Calculations on the (10-10) surface of hcp Tc (P63/mmc) (9.4 Å film) with DFT-PBEsol yield a N(E) within ~0.2 eV of E_F of 1.038 states/eV per atom.
With DFT-PBE, we obtain for the (100) Ru2Si2Y surface (I4/mmm) (thickness t = 4.1 Å) a N(E) within ~0.2 eV of E_F of 0.982 states/eV per atom.
With DFT-PBEsol, we obtain for HfTiN2 (P4/mmm) a N(E) within ~0.2 eV of E_F of 0.400 states/eV per atom and a mean carrier speed at the Fermi energy of 7.478 10⁵ m/s.
Calculations on the (100) CuLaSb2 surface (P4/nmm) (thickness t = 8.7 Å) with PBE+D3 yield a N(E) within ~0.2 eV of E_F of 0.378 states/eV per atom.
Calculations on a slab model of the (0001) surface of In3Ni2 (t ≈ 10 Å, outermost In atoms replaced with Al) with DFT (LDA) yield a N(E) within ~0.2 eV of E_F of 0.357 states/eV per atom.
Calculations on the (11-20) CuSe2Zn surface (R3m) (thickness t = 7.8 Å) with PW91 yield a N(E) within ~0.2 eV of E_F of 0.544 states/eV per atom.
With DFT-PBE, we obtain for the (110) AsMnNi surface (F-43m) (thickness t = 10.0 Å) a N(E) within ~0.2 eV of E_F of 0.386 states/eV per atom and a maximum site-projected spin moment of 3.657 μB.
Calculations on a 2D form of S2Se2SnZr (Pm) (2 ML) with rev-vdW-DF2 yield a N(E) within ~0.2 eV of E_F of 0.178 states/eV per atom.
Calculations on the (0001) 2H-Ag surface (thickness t = 19.1 Å) with DFT-PBEsol yield a N(E) within ~0.2 eV of E_F of 0.300 states/eV per atom.
Calculations on a 2D form of C2FeN2S2 (C2/m) (2 ML) with rev-vdW-DF2 yield a N(E) within ~0.2 eV of E_F of 0.449 states/eV per atom, a spin polarization ratio near the Fermi energy of -86.59 % and a maximum site-projected spin moment of 3.373 μB.
Calculations on anti-CdI2-type Ti2O (P-3m1) with DFT-PBEsol yield a N(E) within ~0.2 eV of E_F of 0.362 states/eV per atom.
With DFT-PBEsol, we obtain for CSi3 (R3m) a N(E) within ~0.2 eV of E_F of 0.230 states/eV per atom and a mean carrier speed at the Fermi energy of 8.261 10⁵ m/s.
Calculations on MoW (Pmm2) with DFT-PBEsol yield a N(E) within ~0.2 eV of E_F of 0.545 states/eV per atom.
With DFT-PBEsol, we obtain for GaNb2Rh (Pmmm) a N(E) within ~0.2 eV of E_F of 0.605 states/eV per atom.
With DFT-PBEsol, we obtain for the (100) surface of WCrSi4 (C2/m) (7.7 Å film) (remark: doubtful) a N(E) within ~0.2 eV of E_F of 0.662 states/eV per atom.
Calculations on the (010) AuCuSn2 surface (Pnnm) (thickness t = 14.6 Å) with DFT-PBEsol yield a N(E) within ~0.2 eV of E_F of 0.403 states/eV per atom.
With DFT-PBEsol, we obtain for the (101) surface of BaCr2As2 (I4/mmm) (11.5 Å film) (remark: not the ground state) a N(E) within ~0.2 eV of E_F of 0.720 states/eV per atom, a spin polarization ratio near the Fermi energy of -13.12 % and a maximum site-projected spin moment of 2.952 μB.
With DFT-PBEsol, we obtain for the (110) γ-AlTi surface (thickness t = 6.0 Å) a N(E) within ~0.2 eV of E_F of 1.223 states/eV per atom.
Calculations on AgCuS2 (P21/c) with PBE+D3(BJ) yield a N(E) within ~0.2 eV of E_F of 0.391 states/eV per atom.
With DFT-PBEsol, we obtain for the (110) CoGePtSi surface (P4mm) (thickness t = 7.0 Å) a N(E) within ~0.2 eV of E_F of 0.662 states/eV per atom.
With DFT-PBE, we obtain for the (110) InLiO surface (P4/mmm) (thickness t = 6.2 Å) a N(E) within ~0.2 eV of E_F of 0.174 states/eV per atom.
With DFT (LDA), we obtain for a 2D form of NbS6W2 (Cm) (1 layer thick) a N(E) within ~0.2 eV of E_F of 0.343 states/eV per atom.
With DFT-PBEsol, we obtain for the (100) Ag2NiSn surface (Pmn21) (thickness t = 6.8 Å) (remark: doubtful) a N(E) within ~0.2 eV of E_F of 0.594 states/eV per atom.
With rSCAN, we obtain for NaCl-type InP a N(E) within ~0.2 eV of E_F of 0.483 states/eV per atom and a mean carrier speed at the Fermi energy of 7.109 10⁵ m/s.